When Al2Ir (space group Fm-3m, No. 225) is calculated with HSE06 hybrid DFT, the calculated band gap is 0.00 eV. We ran DFT-LDA on Hf3SSeTe4 (space group P3m1, No. 156) (at 6 GPa) and found that its calculated band gap is 0.00 eV.